First-principles data

ordered ZnS0.6Se0.4 (R3m, rhombohedral), +3% shear strain between [11-20] and [1-100] | GGA-PBEsol | electron effective mass: 0.14 m_e